Computed values

Calculations on gaseous RuO(CH3CH(CH3)O)F3 with PBE0-D3(BJ)//ωB97X-D3(BJ) yield an energy of the triplet relative to the singlet of 15.9 kJ/mol.

With PBE0-D3(BJ)//ωB97X-D3(BJ), we obtain for gaseous PtO(acac)2 (acac: acetylacetonate) an energy of the triplet relative to the singlet of 1.6 kJ/mol.